Simulation summary

We ran r²SCAN+rVV10 on 2H-tin disulfide and found that its theoretical minimum vertical gap of the isolated monolayer minus its band gap is 0.26 eV, its monolayer ionization potential is 7.11 eV, its vacuum potential step across an isolated monolayer is 0.00 eV, its theoretical Eg(monolayer) − Eg(bulk) is 0.22 eV and its areal magnetization of an isolated monolayer is 0 μB per nm². We ran r²SCAN+rVV10 on BeHF in P-1 (orbitals: Be F H) and found that its theoretical minimum vertical gap of the isolated monolayer minus its band gap is 0.00 eV, its monolayer ionization potential is 8.01 eV, its vacuum potential step across an isolated monolayer is 0.00 eV, its theoretical Eg(monolayer) − Eg(bulk) is 0.02 eV and its areal magnetization of an isolated monolayer is 0 μB per nm². We ran r²SCAN+rVV10 on SbAsTe4 in P2_1 and found that its theoretical minimum vertical gap of the isolated monolayer minus its band gap is 0.00 eV, its monolayer ionization potential is 4.49 eV, its vacuum potential step across an isolated monolayer is 0.00 eV, its theoretical Eg(monolayer) − Eg(bulk) is 0.78 eV and its areal magnetization of an isolated monolayer is 0 μB per nm². When PoTe2 in P-3m1 is calculated with vdW-DF-cx, the theoretical minimum vertical gap of the isolated monolayer minus its band gap is 0.06 eV, the monolayer ionization potential is 5.47 eV, the vacuum potential step across an isolated monolayer is 0.00 eV, the theoretical Eg(monolayer) − Eg(bulk) is 1.00 eV and the areal magnetization of an isolated monolayer is 0 μB per nm². We ran r²SCAN+rVV10 on germanium monosulfide (GeS) in R3m and found that its theoretical minimum vertical gap of the isolated monolayer minus its band gap is 0.23 eV, its monolayer ionization potential is 6.48 eV, its vacuum potential step across an isolated monolayer is 0.53 eV, its theoretical Eg(monolayer) − Eg(bulk) is 2.37 eV and its areal magnetization of an isolated monolayer is 0 μB per nm². We ran r²SCAN+D4 on SbAsTe in Pc and found that its theoretical minimum vertical gap of the isolated monolayer minus its band gap is 0.19 eV, its monolayer ionization potential is 4.98 eV, its vacuum potential step across an isolated monolayer is 0.00 eV, its theoretical Eg(monolayer) − Eg(bulk) is 1.38 eV and its areal magnetization of an isolated monolayer is 0 μB per nm².